K3YB2O6 (Pbcn) by a learned potential, quasi-harmonic to first order, on a structure that the potential relaxed and DFT didn't => direction-averaged linear CTE at 300 K (MLIP) 5.4 ×10⁻⁶ K⁻¹, MLIP-predicted mean CLTE, 300 K to 1000 K 6.6 ×10⁻⁶ K⁻¹, thermodynamic Grüneisen parameter at 300 K computed with a machine-learned interatomic potential 0.52, thermal pressure coefficient αK_T at 300 K (MLIP) 1.05 MPa/K, axial thermal expansivity along a at T = 300 K using a machine-learned force field 17.1 ×10⁻⁶ K⁻¹, linear thermal expansivity parallel to b at T = 300 K (machine-learned force field) 1.3 ×10⁻⁶ K⁻¹